Compound, Space group, Case, Theory, Result
trigonal SnSi₅C₆, "P3m1, trigonal", -2.4% biaxial strain in the (0001) plane, PET-OMat-S+D3(BJ) (machine-learned potential), "energy relative to the unstrained cell 21.11 meV/atom; mean in-plane stress, positive in tension -13.16 GPa"
orthorhombic ordered AlP₀.₅As₀.₅, "Pmc2₁, orthorhombic", "+1.5% uniaxial strain along [100], other dimensions held", GFN1-xTB (tight binding), "energy relative to the unstrained cell 1.711 meV/atom; uniaxial stress, positive in tension 1.682 GPa"
B1 potassium fluoride, -, -1.6% biaxial strain in the (111) plane, r2SCAN, "energy relative to the unstrained cell 2.007 meV/atom; mean in-plane stress, positive in tension -0.844 GPa"
monoclinic RbTlCuAuI₄, "C2, monoclinic", "+1% uniaxial strain along [100], other dimensions held", r2SCAN, "energy relative to the unstrained cell 0.279 meV/atom; uniaxial stress, positive in tension 0.222 GPa"
trigonal dimagnesium silicate (Mg₂SiO₄), "P3̄m1, trigonal", +1.2% uniaxial strain along [11-20], r2SCAN, "energy relative to the unstrained cell 0.650 meV/atom; uniaxial stress, positive in tension 1.645 GPa"
monoclinic CdZn₂SeTe₂, "P2, monoclinic", -1.2% uniaxial strain along [010], r2SCAN, "energy relative to the unstrained cell 0.781 meV/atom; uniaxial stress, positive in tension -0.802 GPa"
aluminium (Al), -, +2.25% shear strain between [001] and [110], SevenNet-0 (machine-learned potential), energy relative to the unstrained cell 0.625 meV/atom; shear stress 0.538 GPa
rhombohedral CdIn₄P₄Se, "R3m, rhombohedral", +3.6% shear strain between [1-100] and [11-20], r²SCAN+D3(BJ)-ATM, energy relative to the unstrained cell 3.560 meV/atom; shear stress 1.217 GPa